{"formula": "rhombohedral K4ZnAsP", "sg": "R3m", "xc": "r2SCAN+D3(BJ)", "remark": "doubtful: it includes the strain energy of another functional's geometry", "mixing enthalpy with respect to R-3m K4ZnAs2 and R-3m K4ZnP2 [meV atom⁻¹]": 0.797}